| Compound | Space group | Functional | Result |
|---|---|---|---|
| Pr₂Co₂Al | C2/c | DFT-r2SCAN | max. spin moment in a sphere (excl. 4f moments) 1.25 μB; stabilization energy of the best altermagnetic state over the best competing magnetic state -9.1 meV per magnetic atom |
| Ba₂Tb₂Mn₄O₁₁ | Ibam | r²SCAN+U | max. spin moment in a sphere (excl. 4f moments) 3.26 μB; mean spin-splitting energy over the uppermost 1 eV of the occupied bands 0.009 eV; average spin splitting within 1 eV above the conduction band minimum 0.012 eV |
| Dy6Co2Al | Immm | DFT-r2SCAN | max. spin moment in a sphere (excl. 4f moments) 0.80 μB |
| ErCoSi | Pnma | DFT-r2SCAN | max. spin moment in a sphere (excl. 4f moments) 0.96 μB; mean spin-splitting energy over the uppermost 1 eV of the occupied bands 0.043 eV; average spin splitting within 1 eV above the conduction band minimum 0.060 eV; largest transport spin polarization 17 %; stabilization energy of the best altermagnetic state over the best competing magnetic state 14 meV per magnetic atom |